First-principles data

At the MACE-MPA-0 (machine-learned potential) level, O₄ScTa (Cmc2₁, orthorhombic) shows a highest Γ-point phonon frequency of the simulation cell of 955.6 cm^-1.
According to SevenNet-0 (machine-learned potential), AlBiLaO₆Sc (I4̄, tetragonal) has a highest Γ-point phonon frequency of the simulation cell of 707.1 cm^-1.